{"formula": "W_3 cluster on Si(100)-(2×1) with Cl on both dimer atoms, one apiece", "case": "lowest-energy configuration found, surface reaction allowed", "xc": "r2SCAN+rVV10", "remark": "this method missed its lab check; it reacts with the surface, and a lower structure may well be missing", "formation energy per metal atom (reference: bulk metal) [eV]": 2.08, "cohesive energy per atom of the adsorbed cluster, including its bonding to the surface, vs. free atoms (positive = bound) [eV]": 6.27}
{"formula": "a 5-atom Fe cluster on bare GaN(10-10)", "case": "lowest form found, unreacted with the surface", "xc": "rev-vdW-DF2", "remark": "the same calculation in r2SCAN+rVV10 missed its lab check", "formation energy per metal atom (reference: bulk metal) [eV]": 1.34, "cohesive energy per atom of the adsorbed cluster, including its bonding to the surface, vs. free atoms (positive = bound) [eV]": 3.69, "fragmentation energy into adsorbed clusters of 3 and 2 atoms [eV]": 1.30}
{"formula": "a 3-atom Re cluster on monolayer MoTe2", "case": "lowest form found, unreacted with the surface", "xc": "rev-vdW-DF2", "remark": "the same calculation in r2SCAN+rVV10 missed its lab check; rests on an intact structure that is metastable against reacting with the surface; a cluster changed between flat and heaped in this method; the flat form isn't level", "formation energy per metal atom (reference: bulk metal) [eV]": 4.21, "cohesive energy per atom of the adsorbed cluster, including its bonding to the surface, vs. free atoms (positive = bound) [eV]": 3.88}
{"formula": "Ta_2 on bare Ge(100)-p(2×2) with tilted (buckled) dimers", "case": "lowest-energy configuration found, surface reaction allowed", "xc": "DFT (PBEsol)", "remark": "the same calculation in r2SCAN+rVV10 missed its lab check; an atom lies within the surface; the lowest form lies wholly beneath the top layer; it reacts with the surface, and a lower structure may well be missing", "formation energy per metal atom (reference: bulk metal) [eV]": 1.05}
{"formula": "a 3-atom Au cluster on monolayer 1T-SnS2", "case": "lowest form found, unreacted with the surface", "xc": "r2SCAN+rVV10", "remark": "this method missed its lab check; a much lower form may have been missed; the flat form may be barely stable, or a saddle", "formation energy per metal atom (reference: bulk metal) [eV]": 1.46, "cohesive energy per atom of the adsorbed cluster, including its bonding to the surface, vs. free atoms (positive = bound) [eV]": 2.36}